Simulation summary

r2SCAN+rVV10 run on vacuum-separated HfO2 (010) slab containing 6 cation planes and constructed from the non-centrosymmetric orthorhombic structure (space group Pca2_1), polar axis: c, surface substitution: one O by 2 Cl, substitutions per face: 1, cell area: 26 Å² (remark: not checked against measurements) finished: surface energy (mean of both faces, relative to the crystal and free HCl and H2O at 0 K) = 1.32 J/m2, energy relative to the bulk monoclinic (P21/c) phase and free HCl and H2O at 0 K = 406.6 meV per cation, energy of the crystal that it was cut from relative to the bulk monoclinic (P21/c) phase = 44.8 meV per cation, energy change from the bare film (per O replaced by 2 Cl, taking up HCl and giving off H2O, negative if favorable) = -1.657 eV, magnitude of the difference between its faces' vacuum levels = 0.00 eV, change in ionisation energy from the bare film (from the bulk band edge, mean of both faces) = 1.06 eV
LDA on r2SCAN+rVV10 geometries run on substrate-free Hf0.5Zr0.5O2 film 6 cation layers thick, cut parallel to the (001) plane of the monoclinic P21/c crystal, alternating Hf and Zr planes, 1 HF adsorbed per 27 Å² cell on each surface (remark: not checked against measurements) finished: surface energy (mean of both faces, relative to the crystal and free HF at 0 K) = 0.16 J/m2, energy relative to the bulk monoclinic (P21/c) phase and free HF at 0 K = 43.8 meV per cation, energy of the crystal that it was cut from relative to the bulk monoclinic (P21/c) phase = 0.3 meV per cation, energy change from the bare film (per HF taken up, negative if favorable) = -2.903 eV
LDA on r2SCAN+rVV10 geometries run on substrate-free ZrO2 film 5 cation layers thick, cut parallel to the (101) plane of the tetragonal P42/nmc crystal, 5 adsorbed H2O per face per 45 Å² surface unit cell, indices based on a 3.6 × 3.6 × 5.2 Å unit cell (remark: the same calculation in r2SCAN+rVV10 missed its lab check) finished: surface energy (mean of both faces, relative to the crystal and free H2O at 0 K) = -1.03 J/m2, energy change from the bare film (per H2O taken up, negative if favorable) = -1.384 eV